{"compound": "ZnIrF6", "space_group": "R-3", "system": "Fe substituting for Ir, 1 in 4", "method": "GGA-PBEsol", "substitution energy E_sub [eV]": -2.77}
{"compound": "AlCoHf", "space_group": "P31m, no. 157", "system": "substitutional Ru on the Co site (9-fold site), 1 in 9", "method": "MACE-MPA-0 (machine-learned potential)", "substitution energy E_sub [eV]": -0.13}
{"compound": "AlZn3Y4", "space_group": "Pmmm, no. 47", "system": "substitutional Hf on the Y site (next to 2 Al and 6 Zn), 1 in 16", "method": "optB88-vdW", "remark": "doubtful: it includes the strain energy of another functional's geometry", "substitution energy E_sub [eV]": 0.77}
{"compound": "WTaSe2Te2", "space_group": "P3m1, no. 156", "system": "substitutional As on the Se site (site 2 of 4), 1 in 12", "method": "rVV10", "substitution energy E_sub [eV]": 1.52}